First-principles data

According to RPBE//rev-vdW-DF2, the reaction HN(CH3)2* → N(CH3)2* + H* on Mo(110) has an activation barrier relative to the adsorbed reactant of 1.05 eV and a TS energy vs. gas-phase reactant of 0.57 eV.